Computed values

HfTi4N5 (space group C2/m, #12), neutral missing N atom (v_N) (next to 2 Hf and 4 Ti), 30-atom supercell / PBEsol / mean outward NN displacement Δr around the defect: 0.068 Å / max. displacement of host atoms: 0.105 Å
L10 NiFe (space group P4/mmm), neutral Fe vacancy, 32-atom cell / PBEsol / mean outward NN displacement Δr around the defect: -0.028 Å / max. displacement of host atoms: 0.056 Å
Na2LiF3 (space group P-3m1, #164), neutral missing Li atom (v_Li), 24-atom supercell / PBE / mean outward NN displacement Δr around the defect: 0.150 Å / max. displacement of host atoms: 0.160 Å
CsAuBr3 perovskite (space group I4/mmm, #139), neutral missing Au atom (v_Au) (2-fold site), 30-atom supercell / PBE / mean outward NN displacement Δr around the defect: 0.430 Å / max. displacement of host atoms: 0.430 Å